First-principles data

1. Bi2VSbO8 (I-4), at p = 10 GPa: r²SCAN+D3(BJ)-ATM mean electronic relative permittivity 6.075, long-wavelength refractive index (mean over directions) 2.465, birefringence (extraordinary less ordinary index) -0.097
2. ScTiAuGa (P4mm): MACE-MPA-0 (machine-learned potential) volume 17.7 Å³ per atom